DFT results

| Formula | Symmetry | Functional | c44 [GPa] | Γ-point frequency of the computational cell's topmost phonon branch [cm-1] | E_mix (ref. Li₂TaNbO₆ and Na₂TaNbO₆, both R3) [meV atom⁻¹] | Poisson's ratio (Hill) | Longitudinal wave speed c_L in a polycrystal [km/s] | Isotropic aggregate V_S [km/s] |
|---|---|---|---|---|---|---|---|---|
| NbTaLiNaO₆ | R3, rhombohedral | MACE-MPA-0 (machine-learned potential) | 47.56 | 896.0 | 17.70 | 0.259 | 5.560 | 3.172 |